Task: estimate the DFT-LDA result for antiperovskite InLa3O in Pm-3m, #221 (uniaxially strained by +0.75% along [110]).
Answer: calculated band gap 0.00 eV
In experiments on unstrained InLa3O (perovskite, Pm-3m), the band gap is 0 eV (a metal, no gap).

Task: estimate the DFT-LDA result for tetragonal Ba4ClSbTe2 in I4/mmm, #139 (at the lattice parameters of Sr4SbTe2Cl).
Answer: calculated band gap 0.00 eV

Task: estimate the r2SCAN+D3(BJ)-ATM result for orthorhombic AgSSeY in Cmm2, #35 (+2.25% strain along the [010] axis, no transverse cell relaxation) (remark: doubtful).
Answer: mean electronic relative permittivity 7.457 and long-wavelength refractive index (mean over directions) 2.731

Q: What does vdW-DF-C09 give for tetragonal Au3LiY4 in P4/mmm, #123 ((001) in-plane biaxial strain of +1.2%)?
A: The density of states within about 0.2 eV of the Fermi level is 0.703 states/eV per atom, the energy relative to the unstrained cell is 2.580 meV/atom and the mean in-plane stress, positive in tension is 1.484 GPa.

Task: estimate the DFT (r2SCAN) result for tetragonal Pb5SSe2Te2 in I4mm, #107.
Answer: energy of formation -0.58 eV/atom

Q: What does N12 give for tetragonal AgAu3Ca8 in P422, #89 (remark: doubtful)?
A: The density of states within about 0.4 eV of the Fermi level is 0.760 states/eV per atom.

Task: estimate the HISS result for Cd4MnSe2Te3 in Imm2 (remark: not the ground state).
Answer: largest spin moment on one atom 4.702 μB

Task: estimate the r2SCAN+rVV10 result for monoclinic GeHg2SiTe2 in Pm, #6.
Answer: density of states within about 0.4 eV of the Fermi level 0.285 states/eV per atom, highest zone-centre vibration of the computed cell 238.5 cm⁻¹ and energy of mixing from HgGeTe and HgSiTe in the P3m1 structure 0.321 meV/atom

Q: What does SevenNet-l3i5 (machine-learned potential) give for rhombohedral Fe7Ni in R-3m, #166?
A: The bulk modulus is 154 GPa.

Task: estimate the DFT (r2SCAN) result for monoclinic GeOP2Ti in Cc, #9.
Answer: lowest optical phonon at the zone centre (negative if imaginary) 79.83 cm⁻¹

Q: What does HSE06+D3 give for CO2 in Pa-3 (at 6 GPa)?
A: The calculated band gap is 9.09 eV.

Q: What does hybrid DFT (HSE06) give for CrPt2Ni in P4/mmm?
A: The density of states within about 0.4 eV of the Fermi level is 0.498 states/eV per atom, the spin polarisation near the Fermi level is 5.98 % and the largest spin moment on one atom is 3.429 μB.

Q: What does DFT (PBEsol) give for inverse Heusler CoFe2Ga (remark: without LO-TO splitting)?
A: The top optical phonon is 272 cm-1.

Q: What does r2SCAN+D3(BJ) give for Y3AgGa2 in P4/mmm (on the lattice of Sc3AgGa2)?
A: The density of states within about 0.2 eV of the Fermi level is 0.598 states/eV per atom.

Task: estimate the DFT (PBEsol) result for tetragonal CuPt3 in P4/mmm, #123.
Answer: volume 14.2 Å³/atom

Q: What does DFT (r2SCAN) give for tetragonal BaGe2MgPt in I-4m2, #119?
A: The resistivity from phonons at 300 K (in the basal plane) is 32.87 μΩ cm, the resistivity from phonons at 300 K (along c) is 40.62 μΩ cm, the electron-phonon coupling constant λ is 0.485 and the electrons' mean free path at 300 K is 5.851 nm.

Task: estimate the DFT-LDA result for Zn4SSe2Te in Pmm2 (remark: without LO-TO splitting).
Answer: top optical phonon 298 cm-1

Task: estimate the EAM (force field) result for AgPt in P4/nmm (2 + 2 superlattice).
Answer: volume 15.8 Å³/atom

Task: estimate the B3PW91 result for trigonal MgSe4Te2Zn5 in P31m, #157.
Answer: calculated smallest direct gap 2.623 eV

Q: What does DFT (r2SCAN) give for tetragonal CGe2Pb2Sn in I-4m2, #119?
A: The volume is 26.3 Å³/atom.

Q: What does HSE12+SOC give for tetragonal CaGa2Ru in P4/mmm, #123?
A: The lowest optical phonon at the zone centre (negative if imaginary) is 145.2 cm⁻¹.

Q: What does hybrid DFT (HSE06) give for Cs3Au2I in Immm?
A: The calculated smallest direct gap is 3.356 eV.

Q: What does DFT-LDA give for tetragonal Cs4CuKO2Te in P4/mmm, #123 (remark: doubtful)?
A: The mean electronic relative permittivity is 3.813 and the long-wavelength refractive index (mean over directions) is 1.953.

Task: estimate the MS-PBEl result for monoclinic FO3SeY in P21/m, #11 (uniaxially strained by +0.75% along [100]).
Answer: calculated band gap 4.44 eV